bond scission in WO2Cl2* giving WOCl2* + O* on Si-terminated tetragonal WSi2(112) after adsorption of an additional 14.5 Si atoms nm⁻², lateral cell area: 1.24 nm² by harmonic transition-state theory on RPBE//rev-vdW-DF2 (remark: the saddle has no imaginary mode on a rigid slab; the search may have missed a lower arrangement of the layer; the saddle is mainly another motion than the bond's breaking; may be too fast, as any rise to the separated fragments isn't counted) => log₁₀ of the surface reaction probability per collision from the gas phase at 300 °C -4.7
Ir(CH2CHCH2)3* → Ir(CH2CHCH2)2* + CH2CHCH2* on CO-precovered Ir(211) (7.7 CO/nm²), lateral cell area: 1.82 nm² by harmonic transition-state theory on optB88-vdW//rev-vdW-DF2 (remark: the same calculation in rev-vdW-DF2 missed its lab check on clean surfaces' barriers; any barrier to entering the layer is left out; may be too fast, as any rise to the separated fragments isn't counted) => log10 of the reactive sticking probability at 300 °C, assuming no blocking by the layer 0.0
the reaction Ru(dmbd)(CO)3* → Ru(CH3C(CH2)C(CH2)CH2)(CO)3* + H* on Al-terminated RuAl(100) precovered with 14.9 Al per nm², 1.61 nm² cell, dmbd: 2,3-dimethylbutadiene by harmonic transition-state theory on rev-vdW-DF2 (remark: this method missed its lab check on clean surfaces' barriers; the barrier may be far too high, as the path may not begin at the reactant's lowest pose; the layer is metastable; DFT didn't follow the whole path; may be too fast, as any rise to the separated fragments isn't counted) => log₁₀ of the surface reaction probability per collision from the gas phase at 300 °C -1.2
HCOOH* → COOH* + H* on Mo(321) precovered with 5.4 I/nm², lateral cell area: 1.11 nm² by harmonic transition-state theory on optB88-vdW//rev-vdW-DF2 (remark: the same calculation in rev-vdW-DF2 missed its lab check on clean surfaces' barriers; the layer rearranges into a higher form than its reference, and a lower one may exist; any barrier to entering the layer is left out; no saddle, as the path falls straight to the products) => log10 of the reactive sticking probability at 300 °C, assuming no blocking by the layer -2.4